Computed values

## NaTaS3 (No. 161)
DFT (PBEsol) results
density ρ: 4.802 g/cm^3
mean nearest-neighbour (NN) spacing: 2.410 angstrom
unit-cell edge length a: 6.631 angstrom
c: 16.35 angstrom
mean distance between the tantalum site and the 6 closest atoms: 2.434 angstrom